Computed values

We ran r2SCAN on the (11-20) surface of Cs4BeP2 [R-3m, No. 166] (t_film = 12.0 Å) and found that its surface energy is 0.26 J/m2. We ran r2SCAN on the (010) surface of yttrium zirconate (Y2Zr2O7) [C2/m, No. 12] (t_film = 14.1 Å) and found that its surface energy is 1.33 J/m2. When the (11-20) surface of CdZn3Se2Te2 [R3m, No. 160] (t_film = 10.5 Å) is calculated with vdW-DF3-opt1 (remark: doubtful: it includes the strain energy of another functional's geometry), the surface energy is 0.40 J/m2. When the (11-20) surface of CaZnAsH [R-3m, No. 166] (t_film = 4.1 Å) is calculated with PET-OMat-S (machine-learned potential), the surface energy is 0.53 J/m2. We ran r2SCAN on the (11-20) surface of PdAu2 [R-3m, No. 166] (t_film = 8.5 Å) and found that its surface energy is 1.32 J/m2. When the (100) surface of SrAuP [Immm] (8.6 Å film) is calculated with HSE06 (remark: doubtful: it includes the strain energy of another functional's geometry), the surface energy is 0.88 J/m2. When the (100) surface of W5Ag3 [Immm, No. 71] (t_film = 8.3 Å) is calculated with EAM (force field), the surface energy is 2.16 J/m2. We ran r2SCAN on the (001) surface of Sr2CrN3 [P-1, No. 2] (t_film = 12.1 Å) and found that its surface energy is 0.96 J/m2. When the (311) surface of VIr3 [Pm-3m] (3.4 Å film) is calculated with MACE-MPA-0 (machine-learned potential), the surface energy is 2.90 J/m2. We ran PET-MAD-S 1.6 (machine-learned potential) on the (110) surface of MgRuGa [I4mm, No. 107] (t_film = 9.0 Å) and found that its surface energy is 1.61 J/m2. We ran HSE06 on the (001) surface of La3FeC3 [Cmcm] (8.2 Å film) (remark: doubtful: it includes the strain energy of another functional's geometry) and found that its surface energy is 0.92 J/m2. We ran PBEsol on the (100) surface of MgAg2TiS4 [I-4, No. 82] (t_film = 14.1 Å) and found that its surface energy is 0.47 J/m2. We ran rigid-ion Morse (force field) on the (110) surface of Mg2GeO4 [Pbam] (8.9 Å film) and found that its surface energy is 1.78 J/m2. We ran HSE06 on the (100) surface of YTaN2O [Pnma, No. 62] (t_film = 11.4 Å) and found that its surface energy is 1.55 J/m2. We ran PBEsol on the (100) surface of LaCo2SiP [I4mm, No. 107] (t_film = 3.9 Å) and found that its surface energy is 1.72 J/m2. We ran PBEsol on the (0001) surface of FeCo2Ni2 [R-3m, No. 166] (t_film = 10.1 Å) and found that its surface energy is 2.78 J/m2.